Calculated properties

When the (H_i–Al_Zr) defect complex in monoclinic zirconia (charge -1, spin 1/2, about C1 symmetry, nucleus: Zr with 7 O at 2.03 to 2.31 Å, 3.92 Å from the atom with the most spin) is calculated with r2SCAN on HSE06 geometries (remark: not checked against measurements; this charge is never the stable one), the quadrupole interaction constant eQV_zz/h for zirconium-91 is -31.5 MHz.